At the LAK on r2SCAN geometries level, an O atom (bonded to 1 In and 3 Ga at 1.86 to 2.20 Å) in a-InGaZnO4 (cooling rate 270 K/ps) (quenched, defect-free, sample ID 2) (remark: such values missed their lab check; a learned potential made the glass) shows a ¹⁷O quadrupolar coupling constant C_Q of 2.47 MHz.